Calculated properties

## Li2PdI6, Na substituting for Li in a sheet, 1 in 8
DFT-PBEsol results
CBM depth below vacuum: 5.3 eV

## Sr3SiCl2 (Immm), (100) surface, 12.2 Å film
DFT-r2SCAN results
ionization energy: 2.3 eV

## trigonal ordered TaW0.5Mo0.5Co4 (P3m1, trigonal), tantalum-site zirconium (next to 12 Co, 3 Ta and 1 W), on 1 of 6 sublattice sites
DFT-r2SCAN results
a-axis lattice constant: 4.745 Å
c-axis length: 7.760 Å
average distance from the impurity site to the 16 nearest atoms: 2.851 Å
change in average atomic volume: 0.368 %

## orthorhombic AgCuAu2Sn2 (110) (Cmme, orthorhombic), d_slab = 8.0 Å
DFT-r2SCAN results
avg. NN distance rNN: 2.685 Å
vertical distance between the film's topmost and bottommost nuclei: 5.904 Å
min. internuclear distance: 2.634 Å

## A15 Nb3Sn (Pm-3n), Ta substituting for Nb, 1 in 24
DFT (LDA) results
remark: doubtful: it includes the strain energy of another functional's geometry
substitution energy: 0.2 eV

## elpasolite-type K2LiFeF6 (Fm-3m)
DFT-r2SCAN results
a-axis lattice constant: 7.981 Å

## monoclinic La5YAs6 (C2/m, monoclinic)
DFT-PBEsol results
lowest zone-center optical phonon frequency (negative if imaginary): 94.58 cm⁻¹

## monoclinic ordered Sc0.5Ga0.5N (010) (C2/m, monoclinic), d_slab = 6.2 Å
r2SCAN+rVV10 results
remark: doubtful: the cells may differ in a second way, such as a distortion that only some of them made, so their differences needn't come from the stated change
ionization energy: 4.2 eV